Calculated properties

| compound | symmetry | method | remark | density of electronic states g(E) within roughly 0.4 eV on either side of the Fermi level [states/eV per atom] |
|---|---|---|---|---|
| Cd3Sn2MgSe6 | P4mm, #99 | r²SCAN | doubtful: the average over energy may be far from the value at the Fermi level itself, and can even change the other way | 0.139 |